rutile TiO2 (space group P42/mnm), Al on Ti's site next to a vacancy of O, charge 0, spin 1/2, about C1 symmetry, nucleus: Ti with 6 O at 1.86 to 2.04 Å, 2.8 Å from the atom with the most spin / HSE06 hybrid DFT (remark: hardly checked against measurements for such a metal; much of the isotropic part may be the PAW potential's error; the orbital term is left out, and may be large) / isotropic ⁴⁷Ti hyperfine coupling a 5.17 MHz